ωB97M-V/SMD//B3LYP-D4 gives the second transition state in the aqueous cleavage of the Zn-O bond of Zn(OH)(H2O)2-OSn(OH)3 (a cluster model of an oxide of In, Ga, Zn or Sn, such as IGZO or ITO) by H3PO4 (3 further explicit waters, etchant at 1 mol/L, a path on which the metal first binds the new group; at this point: Zn-O breaks) an intrinsic atomic orbital charge on the central Zn of 1.58 e and an intrinsic atomic orbital charge on the leaving O of -0.94 e.